First-principles data

La2CuGa7 (space group P4mm, tetragonal)
functional: DFT (r2SCAN)
average partial charge on lanthanum by Bader partitioning: 1.47 e
average partial charge on copper by Bader partitioning: -0.54 e
average partial charge on gallium by Bader partitioning: -0.34 e

Bi4V2O11 (space group P1, triclinic)
functional: DFT (r2SCAN)
average QTAIM atomic volume of Bi: 21.0 Å3
average QTAIM atomic volume of V: 7.7 Å3
average QTAIM atomic volume of O: 16.9 Å3

NbBeBi (space group Cmcm, orthorhombic)
functional: r2SCAN+rVV10
average partial charge on niobium by Bader partitioning: 0.52 e
average partial charge on beryllium by Bader partitioning: 0.73 e
average partial charge on bismuth by Bader partitioning: -0.53 e

ScNb3Ru4 (space group Pmmm, orthorhombic)
functional: DFT (r2SCAN)
real dielectric function ε_1(633 nm): 15
imaginary part of the dielectric function at 633 nm: 29

CoSc2TiO6 (space group R3, rhombohedral)
functional: r2SCAN+U
valence-band hole effective mass within the ab plane: 18 m0
hole effective mass along the c axis: 28 m0

CaYAu2 (space group P4/mmm)
functional: DFT (r2SCAN)
partial DOS of Ca 3d states at E_F per eV and Ca atom: 0.39
partial DOS of Y 4d states at E_F per eV and Y atom: 0.99
partial DOS of Au 5d states at E_F per eV and Au atom: 0.080

Ag5PS4Cl2 (space group Amm2, orthorhombic)
functional: DFT (r2SCAN)
average QTAIM atomic volume of Ag: 20.3 Å3
average QTAIM atomic volume of P: 10.9 Å3
average QTAIM atomic volume of S: 23.7 Å3
average QTAIM atomic volume of Cl: 25.6 Å3

CuTcBr6 (space group C2/m, monoclinic)
functional: r2SCAN+U+rVV10
magnetic moment per atom: 0.00 μB/atom

Sc4SiSe3 (space group I4/mmm, tetragonal)
functional: DFT (r2SCAN)
partial DOS of Sc 3d states at E_F per eV and Sc atom: 0.71
partial DOS of Si 3p states at E_F per eV and Si atom: 0.10
partial DOS of Se 4p states at E_F per eV and Se atom: 0.053

La6SnP4 (space group Cmcm, orthorhombic)
functional: r2SCAN+rVV10
tin electric field gradient (V_zz): -2.12 ×10²¹ V/m²
Sn quadrupolar asymmetry parameter η_Q: 0.99

Sr2ZrO4 (space group Pbam, orthorhombic)
functional: r2SCAN shifted to the HSE06 gap
refractive index n_a at 589 nm: 1.92
refractive index n along [010] at λ = 589 nm: 1.93
n_c(589 nm): 1.97

PuV3O9 (space group C2/c, monoclinic)
functional: r2SCAN+U
average partial charge on plutonium by Bader partitioning: 2.34 e
average partial charge on vanadium by Bader partitioning: 2.31 e
average partial charge on oxygen by Bader partitioning: -1.03 e

Sc3RhIn3Sn2 (space group P-62m, hexagonal)
functional: DFT (r2SCAN)
shear elastic modulus: 44.3 GPa
Young's modulus of elasticity: 113 GPa
Poisson's ratio: 0.27
volumetric mass density: 6.90 g/cm3
bulk modulus B: 81.8 GPa
A_U: 0.12

RbTe3 (space group C2/m, monoclinic)
functional: r2SCAN+rVV10
E_f: -0.48 eV per atom

half-Heusler MnCuSb
functional: DFT (r2SCAN)
D(E_F): 0.091 per eV per atom

Tl2MgF4 (space group I4/mmm, tetragonal)
functional: hybrid DFT (HSE06)
computed energy gap: 4.70 eV

Li2BiInSe4 (space group P2/m, monoclinic)
functional: DFT (r2SCAN)
energy above the convex hull: 45 meV atom⁻¹
crystal binding energy relative to isolated atoms: 3.13 eV per atom
volumetric mass density: 5.89 g/cm3
ΔH_f (incl. SOC): -0.850 eV per atom

BaZn(SO4)2 (space group P-3, trigonal)
functional: r2SCAN+SOC
valence-band spin splitting: 0.00 meV
linear spin-splitting coefficient for holes: 0.00 eV Å
spin-orbit-induced spin splitting in the conduction band: 0.00 meV
spin-splitting coefficient α_CB: 0.00 eV Å

ScRuGa2 (space group P21/m)
functional: DFT (r2SCAN)
ρλ along the worst axis: 24.6 ×10⁻¹⁶ Ω m²

FeTiNbO6 (space group P42nm, tetragonal)
functional: r2SCAN+U
magnetic moment per atom: 0.00 μB/atom

BaLa2Si6 (space group P6/mmm, hexagonal)
functional: DFT (r2SCAN)
L*: 80
CIELAB a*: -1
CIELAB b* (+ yellow, − blue): 12
chroma in the CIE L*a*b* colour space: 12

CaY2CuAu2In3 (space group Amm2)
functional: DFT (r2SCAN)
Fermi-level density of states g(E_F) in the presence of SOC: 0.45 per eV per atom

K2HgBr2Cl2 (space group Pbam)
functional: hybrid DFT (HSE06)
computed smallest valence-to-conduction band separation at the same k-point: 3.28 eV
computed energy gap including spin-orbit interaction: 3.21 eV
computed E_g^dir (with SOC): 3.21 eV

LiBiZnO4 (space group Imma)
functional: hybrid DFT (HSE06)
computed energy gap: 1.96 eV

K8AuI3Br4 (space group R-3m)
functional: r2SCAN+rVV10
E_f: -1.63 eV per atom

Na3Y2InO6 (space group C2/m, monoclinic)
functional: DFT (r2SCAN)
yttrium electric field gradient (V_zz): 6.63 ×10²¹ V/m²
Y quadrupolar asymmetry parameter η_Q: 0.02
indium electric field gradient (V_zz): 3.89 ×10²¹ V/m²
In quadrupolar asymmetry parameter η_Q: 0.07
In quadrupolar coupling constant C_Q (absolute value): 72.7 MHz
maximum indium nuclear quadrupole resonance (NQR) frequency: 12.1 MHz

Fe2AsP (space group Pmc21, orthorhombic)
functional: DFT (r2SCAN)
shear elastic modulus: 110 GPa
Young's modulus of elasticity: 252 GPa
Poisson's ratio: 0.15
volumetric mass density: 7.14 g/cm3
bulk modulus B: 118 GPa
A_U: 0.20

Rb3KAs2O5 (space group Cm, monoclinic)
functional: hybrid DFT (HSE06)
computed smallest valence-to-conduction band separation at the same k-point: 4.65 eV
computed energy gap including spin-orbit interaction: 4.63 eV

SrPt3Sn2 (space group P6/mmm, hexagonal)
functional: DFT (r2SCAN)
ρλ along the worst axis: 18.0 ×10⁻¹⁶ Ω m²

Bi6O7Cl3F (space group Pnma, orthorhombic)
functional: DFT (r2SCAN)
density of states effective mass for electrons: 1.4 m0
conduction-band effective DOS at 300 K: 4.2e+19 cm⁻³
energy separation between the two lowest conduction bands: 0.00 eV
effective mass of holes: 3.4 m0
effective hole mass for density of states calculations: 4.6 m0
effective density of states in the valence band at 300 K: 2.4e+20 cm⁻³

SrCaAl4O8 (space group Imm2, orthorhombic)
functional: r2SCAN shifted to the HSE06 gap
refractive index n_a at 589 nm: 1.66
refractive index n along [010] at λ = 589 nm: 1.68
n_c(589 nm): 1.67

Sc4Pt5Al (space group P4/mmm, tetragonal)
functional: DFT (r2SCAN)
remark: metallic, and in good metals electrons carry most of the heat
Pugh's ductility index (B/G): 3.16
longitudinal sound velocity: 4.43 km/s
v_t: 2.09 km/s
Debye-averaged speed of sound: 2.35 km/s
Debye characteristic temperature: 272 K
minimum lattice thermal conductivity κ_min: 0.72 W/mK